GGA-PBEsol predicts that SnSi5Ge2C4 (Pm) (remark: doubtful: it includes the strain energy of another functional's geometry) has an E_mix (ref. SnSi5Ge6 and SnSi5C6, both Pm) of 363.7 meV/atom.
GGA-PBEsol predicts that SnSi5GeC5 (Pm) (remark: doubtful: it includes the strain energy of another functional's geometry) has an E_mix (ref. SnSi5Ge6 and SnSi5C6, both Pm) of 231.9 meV/atom.